Simulation summary

tetragonal (P42/nmc) Hf₀.₇₅Zr₀.₂₅O₂ with uncompensated O vacancies on 3.12% of the O sites (σ = 0, single SQS configuration, Hf₂₄Zr₈O₆₂) was studied in PBEsol (remark: not checked against measurements), where its shortest cell edge in the pseudocubic setting equals 5.044 Å, its length of the middle pseudocubic axis equals 5.050 Å and its longest pseudocubic lattice parameter equals 5.157 Å.
Within r²SCAN+rVV10, bare Si(111)-(2×2) with adatoms and rest atoms, with adsorbed HF (0.65 intact molecules per nm²) (remark: at best metastable, as a reacted form is lower in r2SCAN+rVV10) is found to have an E_def(surface) of 0.02 eV, a deformation energy of the adsorbate of 0.04 eV, an interaction energy between the deformed adsorbate and the deformed surface of -0.46 eV, a nonlocal dispersion component of E_ads of -0.05 eV, a ΔZPE of adsorption of 0.04 eV and a highest-frequency harmonic mode of the adsorbate of 3299 cm-1.
Within DD-PBE0, a single H substituting for one O in amorphous In–Zn oxide of composition In:Zn = 5:1 (remark: a learned potential made the glass; not checked against measurements; only 10 of 21 sites gave a value; in r2SCAN it would probably ionise first at most sites) is found to have a spread (1σ) over sites in the smallest single-hop diffusion barrier of H among the cations, charge state +1 of 0.61 eV.
Within RPBE//rev-vdW-DF2, the reaction cyclo[CH(SiH3)CHCHCHCH]* → cyclo[CH(SiH2)CHCHCHCH]* + H* on Si-terminated hexagonal MoSi2(10-11) (remark: the saddle is mainly another motion than the bond's breaking) is found to have a forward barrier Ea,fwd, referenced to the adsorbed reactant of 0.89 eV and an ETS relative to the gas-phase reactant of 0.68 eV.